DFT results

[ωB97X-D3(BJ)] gaseous Co(NH2)(iPr-amd)⁺, quintet, cation of: amido(N,N'-diisopropylacetamidinato)cobalt (remark: a ground state's spin is unsure): Hirshfeld charge on Co = 0.46 e, net Hirshfeld charge on the amido (NH2) group = -0.10 e, Hirshfeld charge on the N,N'-diisopropylacetamidinato ligand = 0.64 e, unpaired spin population on cobalt from Hirshfeld analysis = 2.65, Hirshfeld spin on NH2 = 0.31, Hirshfeld spin population on the N,N'-diisopropylacetamidinato ligand = 1.05